We ran GGA-PBEsol on trigonal Li2Mn2TiSe6 (P-31m) and found that its net magnetization is 0.38 μB per atom.
We ran r²SCAN on the (10-10) surface of trigonal Fe2Co3Ge (P-3m1) (thickness t = 10.3 Å) and found that its net magnetization is 1.82 μB per atom.
When the (100) surface of tetragonal MnNiCu2 (I4/mmm) (thickness t = 3.5 Å) is calculated with GGA-PBEsol, the net magnetization is 1.18 μB per atom.
We ran GGA-PBEsol on the (11-20) surface of Ti4CrAlN2 (P-6m2) (5.9 Å film) (remark: doubtful) and found that its net magnetization is 0.08 μB per atom.
We ran r²SCAN on the (110) surface of cubic TiNbVSn (F-43m) (thickness t = 6.8 Å) (remark: doubtful) and found that its net magnetization is 0.33 μB per atom.
We ran HSE on the (11-20) surface of rhombohedral Co4ZnGa3 (R-3m) (thickness t = 6.0 Å) (remark: doubtful: the cells may be in different spin or electronic states, so their differences needn't come from the stated change) and found that its net magnetization is 0.84 μB per atom.
We ran GGA-PBEsol on the (010) surface of monoclinic FeCoPt2 (Cm) (thickness t = 5.4 Å) and found that its net magnetization is 1.43 μB per atom.
When Mn2AuC (R-3m) is calculated with r²SCAN, the net magnetization is 1.41 μB per atom.